Neutral B_i in Ca2LaSe3 [P-3m1, #164] (24-atom cell, from the pure elements) was studied in DFT (PBEsol), where its formation energy equals 3.28 eV.